With r2SCAN, we obtain for triclinic Ti$_{2}$Nd$_{2}$O$_{7}$ in P-1 (spin polarization neglected) a formation energy of -3.6 eV/atom.
With r2SCAN, we obtain for monoclinic Cr$_{2}$Ni$_{2}$S$_{5}$ in C2/m a formation energy of -0.7 eV/atom.
In the lab, V2O5 (Pmmn) shows a formation enthalpy of -1552 kJ/mol (298 K). With r2SCAN, we obtain for V2O5 in Cmm2 a formation energy of -2.4 eV/atom.
With r2SCAN, we obtain for NiSi4 in P3m1 (no spin) a formation energy of -0.1 eV/atom.
Calculations on tetragonal CaCs$_{2}$SiTe$_{4}$ in I-42m with r²SCAN+rVV10 yield a formation energy of -1.1 eV/atom.
With PBE, we obtain for orthorhombic K$_{2}$GeI$_{4}$ in Pba2 a formation energy of -1.0 eV/atom.
Calculations on tetragonal AlAg$_{2}$BS$_{4}$ in I-42m with r2SCAN yield a formation energy of -0.5 eV/atom.
With PBE, we obtain for hexagonal Sn$_{2}$HgBa$_{6}$ in P-62m a formation energy of -0.5 eV/atom.
In the lab, AlI3 (P21/c) shows a formation enthalpy of -313.8 kJ/mol (298 K). Calculations on monoclinic AlI$_{3}$ in P2$_{1}$/c with r²SCAN+rVV10 yield a formation energy of -0.7 eV/atom.
Calculations on orthorhombic NbSr$_{2}$N$_{3}$ in Cmc2$_{1}$ with PBE yield a formation energy of -1.1 eV/atom.
With r2SCAN, we obtain for LaLuZn2 in P4/mmm a formation energy of -0.3 eV/atom.
With PBEsol, we obtain for LaAlSi in I41md a formation energy of -0.7 eV/atom.
With HSE06, we obtain for rhombohedral Rb$_{2}$CdSe$_{2}$O$_{6}$ in R-3m a formation energy of -1.3 eV/atom.
With r²SCAN+rVV10, we obtain for TlSn2Sb in P4/mmm a formation energy of 0.1 eV/atom.
With rev-vdW-DF2, we obtain for monoclinic GaSeBr in P2$_{1}$/c a formation energy of -0.7 eV/atom.
Measurements on Na2O2 (hexagonal, P-62m) find a formation enthalpy of -513.2 kJ/mol (298 K). Calculations on tetragonal Na$_{2}$O$_{2}$ in I4$_{1}$/a with r²SCAN+rVV10 yield a formation energy of -1.1 eV/atom.